Computed values

CCHCHCHCHC adsorbed on Ru(10-15) | rev-vdW-DF2 | shortest bond from adsorbate C to surface Ru 2.04 Å | longest C-C bond length within the adsorbate 1.45 Å